Simulation summary

compound & symmetry & method & remark & result \\
\hline
Ag5 As2 Na1 S8 & Pm & DFT-PBEsol & doubtful & imaginary refractive index (589 nm) 0.718 \\
Ga1 Hf3 O1 & Cmcm & SOGGA & - & ΔHf -1.4 eV atom⁻¹ \\